Calculated properties

| compound | symmetry | case | functional | result |
|---|---|---|---|---|
| MnFe3 | P4/mmm | - | DFT (LDA) | electronic density of states near the Fermi level (within about 0.4 eV) 1.266 states/eV per atom; spin polarization near E<sub>F</sub> 34.68 %; max. atomic spin moment m<sub>s</sub> 2.175 μ_B |
| ScZrTi2P2 | I4mm | As substituting for P (next to 4 Sc, 4 Ti and 1 Zr), 1 in 10 | HSE12s | electronic density of states near the Fermi level (within about 0.4 eV) 0.551 states/eV per atom |